Computed values

α-cristobalite SiO2(101) with a single-silanol density of 4.9 nm⁻², band of the Si-O stretch of OH bonded to Si (the lower in wavenumber of 2 such; one mode per cell) at the reacting site after the step Mg-O-H* + Hf(NMe2)4 → Mg-O-Hf(NMe2)3* + HNMe2 (earlier: MgCp2 binds at O-H and loses Cp as CpH, then H2O replaces the grafted group's Cp with OH, releasing CpH), cell area 1.6 nm²; r2SCAN+rVV10 (remark: the product may have lower forms); mean length of the stretching bonds 1.629 Å; Cartesian force constant between the bond's two atoms (along the bond) 26.2 eV/Å²